DFT results

We ran MACE-MPA-0+D3(BJ) (machine-learned potential) on CoAsO4 [C2/m] (at 4 gigapascals) and found that its volume is 10.1 Å³/atom.

We ran HSE on intermetallic Ca2Al2In [Immm] and found that its volume is 26.2 Å³/atom.

We ran PET-OMAD-S (machine-learned potential) on CaAl2As2 [R-3m] and found that its volume is 22.9 Å³/atom.

We ran HISS on ordered Mg0.2Hg0.6Zn0.2Te [R3m] (-1.2% axial strain in the [11-20] direction) and found that its volume is 33.0 Å³/atom.